Simulation summary

formula & symmetry & theory & E_vac − E_F [eV] \\
\hline
monoclinic Zr9O2N4(10-3) surface & C2/m, No. 12 & r²SCAN & 3.09 \\